First-principles data

[HSE] CdZn4Se4Te [R3m], (11-20) surface, 6.1 Å film: average distance from each atom to its closest neighbor = 2.465 Å, distance between the top and bottom atomic planes of the slab = 5.149 Å, separation of the closest pair of atoms = 2.397 Å
[LAK] intermetallic GaMgBi2 [P4/mmm, #123] (remark: doubtful: it includes the strain energy of another functional's geometry): energy of mixing ΔE_mix (reference states: GaBi3 and GaMg3, both in space group Pm-3m) = 14.93 meV/atom
[HSE] GeO2 [Pna21], neutral O interstitial, 24-atom cell, O-rich (remark: doubtful: it includes the strain energy of another functional's geometry): ΔEf = 2.07 eV
[GGA-PBEsol] Zr4NbZn3 [P4/mmm]: formation energy per atom = -0.20 eV/atom
[r²SCAN] intermetallic Ni3Au2In2 [R-3m, #166], (0001) surface, slab thickness = 20.0 Å: electron work function = 4.59 eV
[HSEsol] palladium tin selenide (PdSnSe4), neutral selenium on the tin site in a sheet, simulation box of 36 atoms: ionization potential (IP) = 6.30 eV
[GGA-PBEsol] Cu4 Ge2 Si2 Y3 [Cm, #8]: formation energy per atom = -0.70 eV/atom
[r2SCAN+SOC] indium selenide (In3Se4) [P-43m, #215], sulfur incorporated on the selenium sublattice, 1 out of 16: DOS near EF (about ±0.4 eV) = 0.340 states/eV per atom
[HSE] indium gallium antimonide (InGaSb2) [Pmc21, #26], lead incorporated on the indium sublattice, 1 out of 8 (remark: doubtful: it includes the strain energy of another functional's geometry): substitution energy = 1.28 eV
[r²SCAN] C1 Hf1 N1 Ti1 [P4/mmm, #123], (110) surface, slab thickness = 4.4 Å: average distance from each atom to its closest neighbor = 2.129 Å, distance between the top and bottom atomic planes of the slab = 2.382 Å, separation of the closest pair of atoms = 2.115 Å
[r²SCAN] intermetallic Ti2TaSn [P4/mmm, #123], neutral vacancy on the titanium sublattice, supercell size: 32 atoms, reference: pure elements: ΔEf = 2.84 eV
[r2SCAN+D3(BJ)] S1 Se2 [P21, #4], antimony incorporated on the selenium sublattice (site 2 of 2), 1 out of 24: unit-cell edge length a = 4.154 Å, b-axis length = 8.233 Å, c-axis lattice parameter = 4.775 Å, ⟨dNN⟩ (dopant site, 2-fold coordination) = 2.552 Å, ΔV_atom/V_atom = 0.763 %
[MEAM (force field)] V8Co [I4/mmm]: bulk modulus B = 159 GPa
[MS1] CdZn6Se7 [R3m], neutral O interstitial, 42-atom cell, from the pure elements (remark: doubtful: it includes the strain energy of another functional's geometry): ΔEf = 0.01 eV
[HISS] intermetallic Y6RuIn2 [P31m, #157], tin incorporated on the indium sublattice, 1 out of 6 (remark: doubtful: the cells may differ in a second way, such as a distortion that only some of them made, so their differences needn't come from the stated change): DOS near EF (about ±0.4 eV) = 0.727 states/eV per atom
[r2SCAN+D3(BJ)] Hf3Zr2Se10 [C2/m]: theoretical electronic band gap = 0.69 eV